Task: estimate the DFT-r2SCAN result for Ba₂In₆Ga₃ (No. 189).
Answer: occupation n_4s per Ga atom 1.2, centroid of the occupied Ga 4s PDOS (EF = 0) -6.58 eV, occupation n_4p per Ga atom 2.4 and centroid of the occupied Ga 4p PDOS (EF = 0) -3.07 eV

Task: estimate the DFT-r2SCAN result for Sc₂Pt₉Zn (No. 123).
Answer: occupation n_3d per Sc atom 1.9, centroid of the occupied Sc 3d PDOS (EF = 0) -3.11 eV, occupation n_5d per Pt atom 9.0, centroid of the occupied Pt 5d PDOS (EF = 0) -3.38 eV, occupation n_3d per Zn atom 10 and centroid of the occupied Zn 3d PDOS (EF = 0) -7.06 eV

Q: What does DFT-r2SCAN give for dibismuth tetroxide (No. 87)?
A: The occupation n_6s per Bi atom is 1.5, the centroid of the occupied Bi 6s PDOS (EF = 0) is -9.29 eV, the occupation n_6p per Bi atom is 1.2, the centroid of the occupied Bi 6p PDOS (EF = 0) is -4.85 eV, the occupation n_2p per O atom is 4.9 and the centroid of the occupied O 2p PDOS (EF = 0) is -3.40 eV.

Task: estimate the r²SCAN+rVV10 result for Pd2Te3 (R-3m).
Answer: occupation n_4d per Pd atom 9.2, centroid of the occupied Pd 4d PDOS (EF = 0) -3.30 eV, occupation n_5s per Te atom 1.9, centroid of the occupied Te 5s PDOS (EF = 0) -11.60 eV, occupation n_5p per Te atom 4.1 and centroid of the occupied Te 5p PDOS (EF = 0) -3.46 eV

Q: What does DFT-r2SCAN give for CaAgZnGa2 (I-4m2)?
A: The occupation n_4d per Ag atom is 9.7, the centroid of the occupied Ag 4d PDOS (EF = 0) is -5.29 eV, the occupation n_3d per Zn atom is 10, the centroid of the occupied Zn 3d PDOS (EF = 0) is -7.42 eV, the occupation n_4s per Ga atom is 1.4 and the centroid of the occupied Ga 4s PDOS (EF = 0) is -6.53 eV.

Task: estimate the DFT-r2SCAN result for Sc₄MgO (No. 15).
Answer: occupation n_3d per Sc atom 1.9, centroid of the occupied Sc 3d PDOS (EF = 0) -0.99 eV, occupation n_2p per O atom 5.0 and centroid of the occupied O 2p PDOS (EF = 0) -6.38 eV

Task: estimate the DFT-r2SCAN result for UAuGa (No. 194).
Answer: occupation n_4s per Ga atom 1.1, centroid of the occupied Ga 4s PDOS (EF = 0) -6.68 eV, occupation n_4p per Ga atom 2.1 and centroid of the occupied Ga 4p PDOS (EF = 0) -2.97 eV

Q: What does r²SCAN+rVV10 give for Tl5PaS5 (C2/m)?
A: The occupation n_6s per Tl atom is 1.8, the centre of gravity of the occupied Tl 6s states with respect to the top of the valence band is -4.27 eV, the occupation n_6p per Tl atom is 1.0, the occupation n_6d per Pa atom is 2.7, the occupation n_5f per Pa atom is 1.7 and the centre of gravity of the occupied Pa 5f states with respect to the top of the valence band is -1.22 eV.

Q: What does r²SCAN+rVV10 give for MgCdPo₂ (No. 160)?
A: The occupation n_4d per Cd atom is 10, the centre of gravity of the occupied Cd 4d states with respect to the top of the valence band is -8.30 eV, the occupation n_6p per Po atom is 5.1 and the centre of gravity of the occupied Po 6p states with respect to the top of the valence band is -1.78 eV.

Task: estimate the r²SCAN+rVV10 result for C₆H₃B₃F₉K₃ (No. 2).
Answer: occupation n_1s per H atom 0.7, centre of gravity of the occupied H 1s states with respect to the top of the valence band -4.72 eV, occupation n_2p per F atom 5.6 and centre of gravity of the occupied F 2p states with respect to the top of the valence band -4.27 eV

Task: estimate the DFT-r2SCAN result for Ba₂Pd₆AuP (No. 12).
Answer: occupation n_5p per Ba atom 6.0, centroid of the occupied Ba 5p PDOS (EF = 0) -13.41 eV, occupation n_4d per Pd atom 9.4, centroid of the occupied Pd 4d PDOS (EF = 0) -2.63 eV, occupation n_5d per Au atom 9.7 and centroid of the occupied Au 5d PDOS (EF = 0) -4.22 eV

Q: What does DFT-r2SCAN give for NaAgZr₂F₁₁ (No. 2)?
A: The occupation n_4d per Ag atom is 9.2, the centre of gravity of the occupied Ag 4d states with respect to the top of the valence band is -2.08 eV, the occupation n_4d per Zr atom is 1.5, the centre of gravity of the occupied Zr 4d states with respect to the top of the valence band is -4.09 eV, the occupation n_2p per F atom is 5.6 and the centre of gravity of the occupied F 2p states with respect to the top of the valence band is -3.01 eV.

Q: What does DFT-r2SCAN give for Ce₃AuS₆ (No. 36)?
A: The occupation n_5d per Ce atom is 2.0, the occupation n_4f per Ce atom is 1.1, the centre of gravity of the occupied Ce 4f states with respect to the top of the valence band is -1.03 eV, the occupation n_5d per Au atom is 9.5, the centre of gravity of the occupied Au 5d states with respect to the top of the valence band is -3.47 eV and the occupation n_3p per S atom is 4.5.

Task: estimate the r²SCAN+rVV10 result for CsHIBr (No. 6).
Answer: occupation n_5p per Cs atom 6.0, centre of gravity of the occupied Cs 5p states with respect to the top of the valence band -7.12 eV, occupation n_1s per H atom 0.7, centre of gravity of the occupied H 1s states with respect to the top of the valence band -5.07 eV, occupation n_5p per I atom 5.5 and centre of gravity of the occupied I 5p states with respect to the top of the valence band -0.51 eV

Q: What does r²SCAN+rVV10 give for C16H18Cl2N2O10Pd (P-1)?
A: The occupation n_2p per N atom is 3.2, the centre of gravity of the occupied N 2p states with respect to the top of the valence band is -5.20 eV, the occupation n_1s per H atom is 0.6, the centre of gravity of the occupied H 1s states with respect to the top of the valence band is -6.41 eV, the occupation n_4d per Pd atom is 8.7 and the centre of gravity of the occupied Pd 4d states with respect to the top of the valence band is -1.55 eV.

Q: What does DFT-r2SCAN give for Cu5Au6Ga (P2/m)?
A: The occupation n_4p per Ga atom is 2.7 and the centroid of the occupied Ga 4p PDOS (EF = 0) is -4.44 eV.

Task: estimate the DFT-r2SCAN result for InTaO4 (Pbcn).
Answer: occupation n_5s per In atom 0.5, centre of gravity of the occupied In 5s states with respect to the top of the valence band -5.20 eV, occupation n_5p per In atom 0.7, centre of gravity of the occupied In 5p states with respect to the top of the valence band -3.63 eV, occupation n_5d per Ta atom 2.3 and centre of gravity of the occupied Ta 5d states with respect to the top of the valence band -3.58 eV

Task: estimate the r²SCAN+rVV10 result for AgUSe3 (R-3).
Answer: occupation n_4d per Ag atom 9.8, centre of gravity of the occupied Ag 4d states with respect to the top of the valence band -3.19 eV, occupation n_6d per U atom 2.6, occupation n_5f per U atom 2.8, centre of gravity of the occupied U 5f states with respect to the top of the valence band -0.69 eV and occupation n_4p per Se atom 4.4

Task: estimate the r²SCAN+U+rVV10 result for Cs2CaMnBr6 (P-3m1).
Answer: occupation n_5p per Cs atom 6.0, centre of gravity of the occupied Cs 5p states with respect to the top of the valence band -7.10 eV, occupation n_3d per Mn atom 5.2, centre of gravity of the occupied Mn 3d states with respect to the top of the valence band -3.18 eV, occupation n_4p per Br atom 5.7 and centre of gravity of the occupied Br 4p states with respect to the top of the valence band -1.70 eV

Task: estimate the DFT-r2SCAN result for Ni₂IrS₄ (No. 74).
Answer: occupation n_3d per Ni atom 8.6, centroid of the occupied Ni 3d PDOS (EF = 0) -2.42 eV, occupation n_5d per Ir atom 7.5, centroid of the occupied Ir 5d PDOS (EF = 0) -3.29 eV, occupation n_3p per S atom 4.5 and centroid of the occupied S 3p PDOS (EF = 0) -4.46 eV

Q: What does DFT-r2SCAN give for BaNiGe (No. 12)?
A: The occupation n_4p per Ge atom is 3.6 and the centroid of the occupied Ge 4p PDOS (EF = 0) is -2.38 eV.

Q: What does r²SCAN+rVV10 give for C₈H₁₂N₂O₃ (No. 4)?
A: The occupation n_2p per C atom is 2.6, the centre of gravity of the occupied C 2p states with respect to the top of the valence band is -5.26 eV, the occupation n_1s per H atom is 0.6, the centre of gravity of the occupied H 1s states with respect to the top of the valence band is -5.74 eV, the occupation n_2p per O atom is 4.7 and the centre of gravity of the occupied O 2p states with respect to the top of the valence band is -2.74 eV.

Task: estimate the r²SCAN+rVV10 result for La₄IrTe₂S (No. 10).
Answer: occupation n_5d per La atom 2.1, centroid of the occupied La 5d PDOS (EF = 0) -2.79 eV, occupation n_4f per La atom 0.2, centroid of the occupied La 4f PDOS (EF = 0) -2.38 eV, occupation n_5d per Ir atom 8.0 and centroid of the occupied Ir 5d PDOS (EF = 0) -2.60 eV

Task: estimate the DFT-r2SCAN result for Sc₂ZnIn (No. 123).
Answer: occupation n_3d per Sc atom 2.0, centroid of the occupied Sc 3d PDOS (EF = 0) -1.58 eV, occupation n_3d per Zn atom 9.9, centroid of the occupied Zn 3d PDOS (EF = 0) -7.23 eV, occupation n_5s per In atom 1.2 and centroid of the occupied In 5s PDOS (EF = 0) -6.16 eV